Formula	Space group	System	Method	Remark	ΔH relative to R-3c [meV/atom]
Y2O3	R-3	at 2 GPa	revPBE	doubtful: it includes the strain energy of another functional's geometry	57.48